α-Al2O3 [R-3c], interstitial O, charge -1, spin 1/2, about C2 symmetry, nucleus: Al with 6 O at 1.84 to 2.06 Å, 1.84 Å from the atom with the most spin, mean of 2 alike / hybrid DFT (HSE06) (remark: this charge is never the stable one) / aluminum-27 nuclear quadrupole coupling eQV_zz/h -8.15 MHz / nuclear quadrupole coupling asymmetry η 0.75 / spin-up minus spin-down electron count in the atom's Voronoi cell -0.005 electrons / s-orbital spin population in the atom's PAW sphere -0.001 electrons / atomic p spin population ρ$_{p}$ (PAW sphere) -0.003 electrons / d-orbital spin population in the atom's PAW sphere -0.001 electrons
amorphous Ga2O3, O atom (neighbours Ga at 1.90 Å (which has 4 O), Ga at 2.00 Å (4 O), Ga at 2.12 Å (4 O), Ga at 2.14 Å (5 O); 2.28 Å from the defect) at an O vacancy (charge 0; the missing O was bonded to 3 Ga; nearest metals Ga at 1.5 Å, Ga at 1.7 Å, Ga at 2.0 Å, Ga at 2.8 Å and Ga at 3.1 Å) / HSE06 ΔSCF on r2SCAN geometries (remark: not checked against measurements; a learned potential made the glass) / O 1s binding energy relative to the average for oxygen in the defect-free film 0.65 eV
β-Si$_{3}$N$_{4}$(0001) with 6.0 surface NH$_{2}$ and 6.0 surface NH species per square nanometre, reaction N-H* + Zr(NEtMe)4 → N-Zr(NEtMe)3* + HNEtMe (first ligand exchange), 1.50 nm² supercell / rev-vdW-DF2//r2SCAN+rVV10 (remark: not checked against measurements; includes a rearrangement after desorption) / energy of desorption of the gaseous product -0.20 eV
InGaZnO$_{4}$ (amorphous, low density, 4.75 g/cm³), In atom (bonded to 5 O and 1 H; to 5 O without the defect; 1.92 Å from the defect) at interstitial H (charge -1; as H on metal; nearest metals In at 1.9 Å, In at 1.9 Å, Ga at 3.2 Å, Ga at 3.2 Å and Zn at 3.3 Å) / HSE06 on r2SCAN geometries (remark: such values missed their lab check, which had only other elements; a learned potential made the glass; usually not the lowest form at this charge; includes a lasting rearrangement of the glass) / nuclear quadrupole interaction constant C_Q(¹¹⁵In) -162 MHz
gas-phase dissociative ionization e⁻ + AcOMe → CH3OC(O)CH2 + H⁺ + 2 e⁻, parent molecule: methyl acetate / ωB97M-V//ωB97X-D3(BJ) / thermochemical onset at 0 K 17.63 eV
the gas-phase ion-pair formation e⁻ + Ru(CO)4(OH2) → Ru(CO)4⁻ + H2O⁺ + e⁻ / r2SCAN-D4//ωB97X-D3(BJ) (remark: not checked against measurements) / thermochemical onset at 0 K 10.61 eV
gaseous Ni(CO)3(PH3), name: tricarbonyl(phosphine)nickel / ωB97M-V//ωB97X-D3(BJ) (remark: not checked against measurements) / adiabatic electron affinity for forming the anion as weakly bound fragments 0.17 eV / vertical detachment energy of the anion (weakly bound fragments) 1.09 eV
second intermediate in the aqueous oxidation of the Ga-As bond of Ga(OH)2(H2O)-AsH2 (a cluster model of GaAs) by HO2⁻, 3 further explicit waters, etchant at 1 mol/L, multistep oxidation; at this point: with the bond whole and a new group other than water on the metal after the oxidant has split / B3LYP-D4/C-PCM / Ga–As_LG distance (LG: leaving group) 2.526 Å
gaseous CuBr, name: copper monobromide / PBE0-D3(BJ)//ωB97X-D3(BJ) (remark: not checked against measurements; includes a large, rough spin-orbit shift) / adiabatic ionization energy 9.47 eV
(111)-oriented rocksalt-TiN/fcc-Ir heterointerface with N termination on the TiN side, from bottom to top, interface supercell of 13:16 surface cells, strain no more than 0.4%, close-packed rows 14° off those of the crystal before / DFT (r2SCAN) (remark: this method missed its lab check; an idealized interface) / adhesion energy of iridium on TiN 1.85 J/m^2
AlN [P63mc], wurtzite structure, under a constant hydrostatic pressure of 8 GPa, in tension along [2-1-10], other stresses relaxed, stress and strain counted from the hydrostatic state / DFT (r2SCAN) / deformation enthalpy at 1% elongation 1.1 meV atom⁻¹ / deformation enthalpy at 2.5% elongation 6.6 meV atom⁻¹ / deformation enthalpy at 5% elongation 25.1 meV atom⁻¹ / deformation enthalpy at 7.5% elongation 53.6 meV atom⁻¹ / deformation enthalpy at 10% elongation 90.1 meV atom⁻¹ / deformation enthalpy at 12.5% elongation 132.4 meV atom⁻¹
the fcc Rh(111) / C11b WSi2(110) junction, listed from the bottom up, matched at 3:1 surface cells, strained by up to 1.7%, close-packed rows parallel / DFT (r2SCAN) (remark: this method missed its lab check; an idealized interface; it has moments that may be an artifact) / W$_{ad}$ of the Rh/WSi$_{2}$ interface with Rh below 4.84 J/m^2